When adsorbed AsH3 on TMS-capped α-cristobalite SiO2(101), 2.4 O-TMS/nm² and 2.4 OH/nm² (coverage 0.61 × 10¹⁴ cm⁻², molecular state) is calculated with RPBE-D3//r²SCAN+rVV10 (remark: not checked against measurements; one of several forms of this termination), the adsorption energy, defined as E(adsorbate/surface) − E(surface) − E(free adsorbate) is -0.28 eV. We ran ωB97X-D3(BJ) on the gas-phase reaction Ru(tmm)(CO)2 + SiH(OSiH3)3 → RuH(Si(OSiH3)3)(tmm)(CO)2 (second reactant: a molecular model of a hydride; surface modeled: silica; tmm: trimethylenemethane) (remark: a species has a lower, rearranged form; the bond is only partly broken in the product) and found that its ΔS of reaction at 1 bar and 298 K is -201.1 J/(mol K) and its reaction zero-point energy change ΔE_ZPE is 5.7 kJ/mol. When an O atom (bonded to 2 In and 2 Zn; 3.05 Å from the defect) at an O vacancy holding one H (charge +1; as H on metal; the missing O was bonded to 2 In and 2 Zn; nearest metals Zn at 1.9 Å, In at 2.1 Å, In at 2.3 Å, Zn at 2.9 Å and Zn at 3.5 Å) in amorphous In-Zn oxide (In:Zn = 1:2) is calculated with LAK on r²SCAN geometries (remark: such values missed their lab check; a learned potential made the glass), the ¹⁷O C_Q is 1.78 MHz. When the gas-phase reaction CoBr → Co + Br is calculated with a collision-limit estimate on PBE0-D3(BJ) (remark: not checked against measurements), the upper-limit estimate of log10(k_∞ / s⁻¹) at T = 200 °C is -18.4, the upper-limit estimate of log10(k_∞ / s⁻¹) at T = 300 °C is -12.6 and the upper-limit estimate of log10(k_∞ / s⁻¹) at T = 400 °C is -8.5.